{"formula": "CuAg2HF6", "sg": "Pmn21", "xc": "r²SCAN+U", "Ag magnetic moment [μ_B]": -0.31, "Cu magnetic moment [μ_B]": 0.75}